Calculated properties

a-InGaZnO4 (cooling rate 3 K/ps), O atom (neighbours Ga at 1.86 Å (which has 5 O), In at 2.10 Å (5 O), In at 2.10 Å (5 O); 2.57 Å from the defect) at an O vacancy (charge 0; the missing O was bonded to 3 In and 1 Zn; nearest metals In at 1.4 Å, In at 2.0 Å, In at 2.7 Å, Zn at 2.7 Å and Ga at 3.1 Å); LAK with a full core hole on r2SCAN geometries (remark: such values missed their lab check; a learned potential made the glass; it may ionize in a larger cell); shift of the onset of the O K-edge absorption (relative to the same atom without the defect) -0.33 eV; shift of the centroid of the O K-edge absorption (relative to the same atom without the defect) -0.09 eV
amorphous indium gallium zinc oxide with an atomic ratio of In:Ga:Zn = 3:2:1, O atom (neighbours Ga at 1.84 Å (which has 4 O), Zn at 1.96 Å (4 O), In at 2.04 Å (4 O); 2.72 Å from the defect) at an O vacancy (charge +2; the missing O was bonded to 2 In and 1 Zn; nearest metals In at 2.3 Å, In at 2.6 Å, Zn at 2.8 Å, Ga at 2.9 Å and Ga at 3.4 Å); r2SCAN with a full core hole (remark: such values missed their lab check; a learned potential made the glass); shift of the onset of the O K-edge absorption (relative to the same atom without the defect) -0.67 eV; shift of the centroid of the O K-edge absorption (relative to the same atom without the defect) -0.19 eV
non-crystalline In-Zn oxide of metal composition In:Zn = 1:3, O atom (neighbours Zn at 2.00 Å (which has 4 O), Zn at 2.00 Å (4 O), Zn at 2.09 Å (4 O), In at 2.16 Å (5 O); 3.21 Å from the defect) at an O vacancy (charge 0; the missing O was bonded to 2 In and 2 Zn; nearest metals In at 1.5 Å, In at 2.0 Å, Zn at 2.5 Å, Zn at 2.9 Å and Zn at 3.0 Å); r2SCAN with half a core hole (remark: such values missed their lab check; a learned potential made the glass; includes a lasting rearrangement of the glass); shift of the onset of the O K-edge absorption (relative to the same atom without the defect) 0.27 eV; shift of the centroid of the O K-edge absorption (relative to the same atom without the defect) -0.08 eV